First-principles data

[PBEsol] CoAg3Cu2(11-20) surface [P3m1], 5.4 Å thick: calculated band gap E_g = 0.00 eV
[PBEsol] Ba6RhSb2 [P31m]: a = 8.908 Å, c lattice constant = 4.816 Å
[HSE06] VW5Mo6 [Immm]: calculated band gap E_g = 0.00 eV
[HSE06] In5GaP5As [P3m1]: calculated widest DOS gap near the Fermi level E_F = 0.917 eV, calculated ε(lowest unoccupied) − ε(highest occupied) = 0.917 eV
[HSE12s] Ta4Nb4CN3 [P3m1], neutral point defect C_N (site 3 of 3), 48-site supercell: N(E) within ~0.4 eV of E_F = 0.350 states/eV per atom
[HSE12+SOC] ordered In0.8Ga0.2As0.6Sb0.4(11-20) surface [R3m], 6.6 Å thick: calculated minimum direct energy gap = 1.205 eV
[r2SCAN] TiVO4 [Pca21] (remark: doubtful: the cell's symmetry or starting geometry may have kept it from a lower structure): ΔE_f = -2.95 eV per atom
[HSE06] PdTl2F6 [Fm-3m], (110) surface, 9.0 Å film: average nearest-neighbour interatomic distance = 2.133 Å, height difference between the highest and lowest nuclei in the film = 8.544 Å, minimum atomic pair distance r_min = 1.896 Å
[rVV10] ScBr2I [C2/m], two-dimensional (2D) nanosheet, 2-layer stack: calculated minimum direct energy gap = 2.442 eV
[MS0] MgZn2S2Te [Imm2] (remark: doubtful: it includes the strain energy of another functional's geometry): ΔE_f = -0.85 eV per atom
[LDA] NiSe2 [I41/amd]: N(E) within ~0.4 eV of E_F = 0.521 states/eV per atom
[vdW-DF-cx] ZrIr2Cu [P4/mmm] (remark: doubtful: it includes the strain energy of another functional's geometry): ΔE_f = -0.56 eV per atom
[r2SCAN+D3(BJ)] hcp Ba [P63/mmc], neutral He interstitial, 36-atom cell: N(E) within ~0.4 eV of E_F = 1.708 states/eV per atom
[HISS] ordered Cd0.75Hg0.25Te(11-20) surface [P3m1], 9.2 Å thick: calculated band gap E_g = 2.36 eV [measured: Cd0.75Hg0.25Te (alloy, F-43m): optical gap = 1.15 eV (film, electrodeposited as x = 0.72, annealed at 300 C with Hg loss, optical absorption)]
[HSE06] Ba3Sr4O7 [Immm]: calculated widest DOS gap near the Fermi level E_F = 3.844 eV, calculated ε(lowest unoccupied) − ε(highest occupied) = 3.844 eV
[HISS] MgHfPd2 [Fm-3m], point defect Mn_Hf, substitution level 1/8: N(E) within ~0.4 eV of E_F = 0.454 states/eV per atom, spin polarization ratio near the Fermi energy = -1.79 %, total magnetic moment per cell = 4.953 μ_B, maximum local spin moment = 4.662 μ_B